BaSr₂IrO₅ (#71)
functional: r²SCAN
remark: the magnetic order is undecided
net spin moment: 0.0 μ_B/atom

Sr₃SbTe₂ (#193), nonmagnetic calculation
functional: GGA-PBE
atomic volume: 38 Å^3/atom

K2HgMnF6 (Fm-3m)
functional: r²SCAN
net spin moment: 0.0 μ_B/atom

VIBr (#109)
functional: r2SCAN+U
crystallographic density Dx: 4.71 g/cm³

lead iodide (#139)
functional: GGA-PBE
crystallographic density Dx: 5.87 g/cm³
formation energy ΔEcp relative to the most competing phases: 166 meV per atom
energy of cohesion: 2.36 eV atom⁻¹
observed: PbI2 (P-3m1): cohesive energy = 139.7 kcal/mol; PbI2 (hexagonal, P-3m1): density = 6160 kg/m³ (298 K)

SrLaMo₂O₆ (#44)
functional: r²SCAN
maximum atomic magnetic moment μ_max: 1.16 μB
saturation magnetic polarisation Js: 0.00 T
unsigned degree of spin polarisation at EF: 0.0 %
energy advantage of parallel spin alignment over the best alternative arrangement: -154 meV per magnetic atom

Mg₂In₅Bi (#123)
functional: GGA-PBE
atomic volume: 26 Å^3/atom

FeGeAs2 (I-42d)
functional: r²SCAN
crystallographic density Dx: 5.21 g/cm³